Calculated properties

MgRu2Al3 in P4/mmm, #123 by r2SCAN → lattice parameter a 3.073 Å, unit-cell edge length c 9.348 Å, volumetric mass density 5.780 g/cc, mean NN distance 2.595 Å
CdSbP in P1, #1 by r2SCAN → lattice parameter a 4.776 Å, cell length b 6.252 Å, unit-cell edge length c 6.266 Å, volumetric mass density 5.466 g/cc, mean NN distance 2.470 Å, average distance from Cd to its 4 nearest neighbors 2.789 Å
Sr2WO5 in C2/c, -2.4% biaxial strain in the (001) plane by HSE06 → lattice parameter a 11.11 Å, cell length b 5.564 Å, unit-cell edge length c 7.756 Å, volumetric mass density 6.421 g/cc, mean NN distance 2.031 Å, d_min(W–first shell) 1.871 Å
Hg2ZnSe3 in P3m1, at 8 GPa by PBEsol → lattice parameter a 4.029 Å, unit-cell edge length c 10.13 Å, volumetric mass density 8.205 g/cc, mean NN distance 2.448 Å, d_min(Hg–first shell) 2.517 Å, distance from Hg to its farthest first-shell neighbor 2.555 Å
Ag2ZnSiSe2S2 in C2, #5 by PBEsol → lattice parameter a 8.078 Å, cell length b 10.57 Å, unit-cell edge length c 5.641 Å, volumetric mass density 5.079 g/cc, mean NN distance 2.297 Å, β angle of the conventional unit cell 133.8 °
CaPd2Sn in R-3m, +3% uniaxial strain along [1-100] by r2SCAN → lattice parameter a 4.686 Å, unit-cell edge length c 13.86 Å, volumetric mass density 7.189 g/cc, mean NN distance 2.748 Å, d_min(Sn–first shell) 2.707 Å, distance from Sn to its farthest first-shell neighbor 2.785 Å
Sr6Ag3AlSn2 in C2, +2% uniaxial strain along [001] by PBEsol → lattice parameter a 10.62 Å, cell length b 11.88 Å, unit-cell edge length c 6.631 Å, volumetric mass density 4.790 g/cc, mean NN distance 3.031 Å, d_min(Ag–first shell) 2.682 Å
TaZrSi in I4/mmm, #139 by r2SCAN → lattice parameter a 3.791 Å, unit-cell edge length c 14.69 Å, volumetric mass density 9.446 g/cc, mean NN distance 2.615 Å, average distance from Zr to its 8 nearest neighbors 2.752 Å